Experiment gives TlBr (CsCl structure, Pm-3m) a smallest direct gap of 3.02 eV (4.2 K, X6+ to X6-). Within PBEsol, NaCl-type TlBr is found to have a calculated E_g (direct) of 1.777 eV. Within HSE03, a 2D slab of Sb2Te3 (ε_biax = +1.5% in plane) is found to have a calculated E_g (direct) of 1.023 eV. Within PET-OMat-S (machine-learned potential), ZrWS8 (P422) is found to have a G_VRH of 52.12 GPa, an aggregate Young's modulus Y (VRH) of 122.5 GPa, an elastic modulus C11 of 158.6 GPa, an elastic modulus C12 of 23.80 GPa, an elastic modulus C13 of 14.29 GPa and an elastic modulus C33 of 144.4 GPa. YSc2In2N5 (Imm2) was studied in r2SCAN, where its unit cell dimension a equals 3.285 Å, its cell parameter along the b axis equals 4.681 Å, its unit-cell parameter c equals 16.34 Å, its D_calc equals 6.323 g/cm3, its mean distance to the closest neighbouring atom equals 2.286 Å and its min. Sc–1NN distance equals 2.262 Å. Within PBEsol, ordered Mg0.5Zn0.5S (R3m) is found to have a formation energy of -1.10 eV/atom. A 2D slab of InSe (ε_biax = -1% in plane) was studied in PBE, where its VBM depth below vacuum equals 5.99 eV. Within PBEsol, WGePbO6 (P2) (under an applied pressure of 1 GPa) is found to have an effective mass of electrons of 1.66 m_e. Ti2Ga (P63/mmc) was studied in PBE, where its lowest optical phonon frequency at Γ (imaginary shown as negative) equals 101.7 1/cm. CsTe2Se6 (R-3m) was studied in LDA, where its volume per atom equals 33.7 Å³/atom. Ag9InSnSb (P4mm) was studied in SevenNet-l3i5 (machine-learned potential), where its lowest optical phonon frequency at Γ (imaginary shown as negative) equals 27.63 1/cm. Within PBE+U, Ba6Mn5O15 (R3) is found to have a volume per atom of 14.9 Å³/atom. Measurements on unstrained MnRuAs (Fe2P type, P-62m) find a saturation moment per atom of 1.3 μB. Within PBE, MnRuAs (P-62m) ((0001)-plane biaxial strain: -3%) is found to have a magnetization M of 1.27 Bohr magnetons per atom. ordered ReS1.25Se0.25Te0.5 (P3m1) was studied in LDA (remark: doubtful: it includes the strain energy of another functional's geometry), where its formation energy equals -0.25 eV/atom. Within SevenNet-l3i5 (machine-learned potential), epsilon-FeSi ((001)-plane biaxial strain: -0.8%) is found to have a volume per atom of 10.9 Å³/atom. Mg3Sb2 (P-3m1) ((0001)-plane biaxial strain: -0.75%) was studied in r2SCAN, where its calculated E_g (direct) equals 1.831 eV. Pd2Ag7Cu3Sn4 (Pm) (uniaxially strained by -2.4% along [001]) was studied in SCAN, where its density of states within about 0.4 eV of the Fermi energy equals 0.296 states/eV per atom.